Simulation summary

formula  space group  method  result
rhombohedral Ge$_{2}$SeTe  #160  LAK  calculated E$_{g}$ (direct) 1.248 eV
triclinic Al$_{2}$O$_{3}$S$_{3}$Si$_{2}$  #1  r²SCAN  volume per atom 14.4 Å3/atom